crystal; method; remark; result
melt-quenched amorphous Si0.52La0.35Al0.13O1.76; r2SCAN with HSE06's shift; a learned potential made the glass; refractive index at 633 nm 1.738
melt-quenched amorphous Si0.63Sr0.21K0.16O1.55; r2SCAN meta-GGA; a learned potential made the glass; static dielectric constant 6.96
melt-quenched amorphous Zn0.76Ge0.24O1.24; r2SCAN+rVV10; a learned potential made the glass; "density 5.185 g/cm³; Young's modulus 84.8 GPa; mean coordination of the cations 4.20; mean bond length 1.932 Å; formation energy -1.64 eV/atom"
amorphous Si80La20 oxide; r2SCAN+rVV10; a learned potential made the glass; "density 3.153 g/cm³; Young's modulus 62.4 GPa; mean coordination of the cations 4.50; mean bond length 1.876 Å; formation energy -3.13 eV/atom"